Compound	System	Theory	Remark	Distance from S to Ge (the 4 nearest Ge) [Å]
germanium	sulfur at a substitutional site, neutral charge state	DFT (PBEsol)	rough, as its electronic state depends on the k-points	2.52